Simulation summary

initially bare monoclinic HfO2(-111), then modified (O replaced by 2 F: 0.8 per nm²), recoil ejection of HfF2 from the surface, kick along the outward normal to the group HfF2 as a whole with ligands that it shared with its neighbours, which has 5 Hf-O and 3 F-Hf bonds to the surface and whose Hf lies 1.23 Å below the highest atom, 1.31 nm² cell at 0 K; r²SCAN molecular dynamics (remark: not checked against measurements); outward kinetic energy left to the HfF2O once it has escaped (estimated after a recoil of 21.24 eV): 0.82 eV; outward kinetic energy left to the HfF2O once it has escaped (estimated after a recoil of 22.93 eV): 2.20 eV; outward kinetic energy left to the HfF2O once it has escaped (estimated after a recoil of 30.61 eV): 8.73 eV